Computed values

| compound | system | method | remark | preferred charge state with EF at the top of the valence band of monoclinic ZrO₂ [e] | most stable charge state with the Fermi level at the conduction-band minimum of monoclinic ZrO₂ [e] |
|---|---|---|---|---|---|
| H_i near the m-ZrO₂(001)/a-SiO₂ interface | amorphous SiO₂ layer, 6.3 Å away from interface 1, bonded to 1 oxygen when the charge is +1 and to 1 silicon when it is -1 | HSE06 | one site in one model; shallow levels aren't counted; its depth differs with its charge | 1 | -1 |